{"formula": "Re3 cluster on Pt(111)", "case": "unreacted on the surface", "xc": "r²SCAN+rVV10", "remark": "this method missed its lab check; the program warned about an electronic state", "energy of the heaped or upright form relative to the flat-lying form [eV]": 1.59}
{"formula": "a 6-atom Ni cluster on α-cristobalite SiO2(101) with 2.4 OSiMe3 and 2.4 OH per nm²", "case": "unreacted with the surface", "xc": "r²SCAN+rVV10", "remark": "this method missed its lab check; may include a change of the surface itself; an atom lies within the surface; rests on an intact structure that is metastable against reacting with the surface; the flat form may be barely stable, or a saddle; the flat form isn't level", "energy of the heaped or upright form relative to the flat-lying form [eV]": -1.20}
{"formula": "cluster of 4 Mg atoms on the clean β-Mo2N(001) surface", "case": "unreacted on the surface", "xc": "RPBE", "remark": "the same calculation in r2SCAN+rVV10 missed its lab check; a larger cell may hold a lower, longer shape; the heaped form may be barely stable, or a saddle", "energy of the heaped or upright form relative to the flat-lying form [eV]": 1.53}
{"formula": "Mg_6 cluster on monolayer MoTe2", "case": "unreacted on the surface", "xc": "HSE06+D3(BJ)//r²SCAN+rVV10", "remark": "the same calculation in r2SCAN+rVV10 missed its lab check; the program warned about an electronic state", "energy of the heaped or upright form relative to the flat-lying form [eV]": 0.13}
{"formula": "a 5-atom Zn cluster on Rh(111)", "case": "unreacted with the surface", "xc": "r²SCAN+rVV10", "remark": "this method missed its lab check; a larger cell may hold a lower, longer shape; the slab's magnetism may be an artefact", "energy of the heaped or upright form relative to the flat-lying form [eV]": 0.76}
{"formula": "a 3-atom Zn cluster on Cu(100)", "case": "unreacted with the surface", "xc": "DFT (PBEsol)", "remark": "the same calculation in r2SCAN+rVV10 missed its lab check", "energy of the heaped or upright form relative to the flat-lying form [eV]": 1.21}
{"formula": "a 4-atom Bi cluster on β-Si3N4(10-10) with 4.5 NH2 and 4.5 NH per nm²", "case": "unreacted with the surface", "xc": "rev-vdW-DF2", "remark": "the same calculation in r2SCAN+rVV10 missed its lab check", "energy of the heaped or upright form relative to the flat-lying form [eV]": -1.11}
{"formula": "indium cluster (n = 4) on a bare WC(0001) substrate with an tungsten-terminated surface", "case": "unreacted on the surface", "xc": "DFT (PBEsol)", "remark": "the same calculation in r2SCAN+rVV10 missed its lab check; a larger cell may hold a lower, longer shape", "energy of the heaped or upright form relative to the flat-lying form [eV]": 1.16}
{"formula": "a 4-atom In cluster on monolayer MoSe2", "case": "unreacted with the surface", "xc": "HSE06+D3(BJ)//r²SCAN+rVV10", "remark": "the same calculation in r2SCAN+rVV10 missed its lab check", "energy of the heaped or upright form relative to the flat-lying form [eV]": 0.75}
{"formula": "Nb6 cluster adsorbed on the bare theta-TaN(0001) surface with Ta termination", "case": "unreacted on the surface", "xc": "r²SCAN+rVV10", "remark": "this method missed its lab check; a larger cell may hold a lower, longer shape; the program warned about an electronic state; the slab's magnetism may be an artefact", "energy of the heaped or upright form relative to the flat-lying form [eV]": 0.37}